When CaNi2SiAs [I4mm] is calculated with HSE03, the DOS within ~0.4 eV of EF is 0.452 states/eV per atom.
We ran DFT (PBEsol) on HgSb2 [P-3m1] and found that its DOS within ~0.4 eV of EF is 0.411 states/eV per atom.
We ran hybrid DFT (HSE06) on a substitutional Ca impurity at the Bi site (Ca_Bi) in anti-ThCr2Si2-type La2BiO2 (1 in 5) and found that its DOS within ~0.4 eV of EF is 0.030 states/eV per atom.
When a substitutional Al impurity at the Ni site (Al_Ni) in CoNiCu5 [I4mm] (1 in 5) is calculated with DFT (PBEsol), the DOS within ~0.4 eV of EF is 0.598 states/eV per atom, the spin polarisation of the electronic states near the Fermi level is -39.53 %, the net μ_spin per cell is 8.943 μ_B and the highest spin moment of any atom is 1.602 μ_B.
We ran hybrid DFT (HSE06) on Bi substituting for Zr (site 2 of 2) in Zr4GaN2S [P-6m2] (1 in 16) and found that its DOS within ~0.4 eV of EF is 0.307 states/eV per atom.
We ran SG4 on a substitutional Sn impurity at the Sb site (Sn_Sb) (site 2 of 2) in Sc4AsSb3 [Cmmm] (1 in 12) and found that its DOS within ~0.4 eV of EF is 0.257 states/eV per atom.
We ran HISS on Ge7Si5C2 [R3m] and found that its DOS within ~0.4 eV of EF is 0.030 states/eV per atom.
When a substitutional P impurity at the C site (P_C) (site 3 of 3) in Ti3VAl2C2 [P-3m1] (25% P) is calculated with MS-B86bl, the DOS within ~0.4 eV of EF is 0.484 states/eV per atom.
When a two-dimensional structure of NbWS3Se is calculated with DFT (PBEsol), the DOS within ~0.4 eV of EF is 0.458 states/eV per atom.
When Nb2S [P4/nmm] is calculated with HSE06+D3(BJ), the DOS within ~0.4 eV of EF is 0.411 states/eV per atom.
When N substituting for O (site 3 of 4) in V2TiMoO8 [Cmm2] (1 in 16) is calculated with r2SCAN+D3(BJ)-ATM, the DOS within ~0.4 eV of EF is 0.330 states/eV per atom, the spin polarisation of the electronic states near the Fermi level is 90.10 %, the net μ_spin per cell is 7 μ_B and the highest spin moment of any atom is 1.394 μ_B.
We ran vdW-DF2 on La2AgZn [Pm] and found that its DOS within ~0.4 eV of EF is 1.094 states/eV per atom.
We ran hybrid DFT (HSE06) on a neutral Pd vacancy in RhPd3 [Pm-3m] (32-atom cell) and found that its DOS within ~0.4 eV of EF is 1.031 states/eV per atom.
We ran hybrid DFT (HSE06) on a neutral Hf antisite on the Al site (Hf_Al) (site 1 of 4) in Hf3WAl8 [Cm] (36-atom cell) and found that its DOS within ~0.4 eV of EF is 0.388 states/eV per atom.
We ran DFT (r2SCAN) on a substitutional Mn impurity at the vanadium site (Mn_V) in VIr3 [Pm-3m] (1 in 8) and found that its DOS within ~0.4 eV of EF is 0.594 states/eV per atom, its spin polarisation of the electronic states near the Fermi level is 16.97 %, its net μ_spin per cell is 3.776 μ_B and its highest spin moment of any atom is 3.495 μ_B.
When W2Mo7Pt3 [Pm] is calculated with TM, the DOS within ~0.4 eV of EF is 0.820 states/eV per atom.
We ran OFR2 on a substitutional Pt impurity at the Ge site (Pt_Ge) in beta-MoGe2 (1 in 18) and found that its DOS within ~0.4 eV of EF is 0.400 states/eV per atom.
We ran r2SCAN+SOC on a neutral Si antisite on the Al site (Si_Al) in Zr3CuAl3Si2 [P31m] (54-atom cell) and found that its DOS within ~0.4 eV of EF is 0.368 states/eV per atom.
We ran vdW-DF-cx on Mn5Fe [P1] and found that its DOS within ~0.4 eV of EF is 1.298 states/eV per atom.
We ran DFT (PBEsol) on Sc6PAs5 [C2/m] and found that its DOS within ~0.4 eV of EF is 0.153 states/eV per atom.
We ran DFT (PBEsol) on Ti4N3 [I4/mmm] and found that its DOS within ~0.4 eV of EF is 0.527 states/eV per atom.
When a substitutional C impurity at the P site (C_P) (5-fold site) in beta-WP2 (4.17% C) is calculated with r2SCAN+SOC, the DOS within ~0.4 eV of EF is 0.189 states/eV per atom.
We ran DFT (r2SCAN) on Sr4PtAg [P4/mmm] and found that its DOS within ~0.4 eV of EF is 0.647 states/eV per atom.
We ran DFT (PBEsol) on a neutral N antisite on the C site (N_C) in Hf3C2N [P-3m1] (54-atom cell) and found that its DOS within ~0.4 eV of EF is 0.174 states/eV per atom.